When Zr4AlN3 (P6_3/mmc) is calculated with r2SCAN, the calculated bandgap is 0.00 eV.

When PtIrSi2 (Pmn2_1) is calculated with TPSS, the mean density of states in a window of roughly ±0.2 eV centred on EF is 0.130 states/eV per atom.

We ran r2SCAN on an isolated sheet of GaTe (keeping the GaSe lattice) and found that its ionization potential is 4.67 eV.

When CdZnTe2 (P3m1) (+1.5% [11-20] uniaxial strain) is calculated with PBEsol, the a is 4.405 Å, the cell parameter along the c axis is 7.281 Å, the crystallographic density Dx is 5.814 g/cm^3, the average nearest-neighbour interatomic distance is 2.673 Å, the smallest first-neighbour distance of tellurium is 2.630 Å and the maximum distance from Te to its first-shell neighbors is 2.792 Å.

We ran PBE on Ta2SiGe (Pmmm) and found that its lowest zone-centre optic mode frequency (negative when imaginary) is -91.21 cm^-1.

When Hf2Ge2PI (P4mm) is calculated with PET-OMat-S (machine-learned potential), the heat of formation is -0.53 eV/atom.

When LaSbRu2O6 (R3) is calculated with PBE, the volume is 12.4 Å³/atom.

We ran PET-OMAD-S (machine-learned potential) on In5AlP6 (P-4m2) (remark: without LO-TO splitting) and found that its top zone-centre optical mode is 407 cm^-1.